Ga3CrTe6 [P-31m]
functional: PET-OMat, harmonic, on a structure that the potential relaxed and DFT didn't
lowest optical phonon at Γ (negative if imaginary) by a learned potential: 24 cm⁻¹
highest phonon at Γ without the LO shift by a learned potential: 239 cm⁻¹
lowest phonon among the waves that double the cell (negative if imaginary) by a learned potential: 6 cm⁻¹
most imaginary phonon (negative, or 0 if there is none) by a learned potential: 0 cm⁻¹
top of the phonon spectrum by a learned potential: 240 cm⁻¹
mean phonon frequency by a learned potential: 121 cm⁻¹

Cu2La2O5 [Pmmn, #59]
functional: r²SCAN+U
density: 5.52 g/cm³